{"formula": "two-atom system of uncharged Ga and Te in free space", "case": "lowest-energy state found, zero impact parameter, as a function of c.m. collision energy", "xc": "scalar-relativistic ωB97M-V", "remark": "not checked against measurements", "minimum interatomic separation R_min in a collision at 1 eV [Å]": 1.872, "minimum interatomic separation R_min in a collision at 3 eV [Å]": 1.789, "minimum interatomic separation R_min in a collision at 10 eV [Å]": 1.617, "minimum interatomic separation R_min in a collision at 30 eV [Å]": 1.394, "minimum interatomic separation R_min in a collision at 100 eV [Å]": 1.121, "minimum interatomic separation R_min in a collision at 300 eV [Å]": 0.890}
{"formula": "two-atom system of uncharged Cd and Ta in free space", "case": "lowest-energy state found, zero impact parameter, as a function of c.m. collision energy", "xc": "scalar-relativistic PBE0", "remark": "not checked against measurements; lacks spin-orbit coupling, which matters here", "minimum interatomic separation R_min in a collision at 1 eV [Å]": 2.298, "minimum interatomic separation R_min in a collision at 3 eV [Å]": 2.081, "minimum interatomic separation R_min in a collision at 10 eV [Å]": 1.791, "minimum interatomic separation R_min in a collision at 30 eV [Å]": 1.510, "minimum interatomic separation R_min in a collision at 100 eV [Å]": 1.214}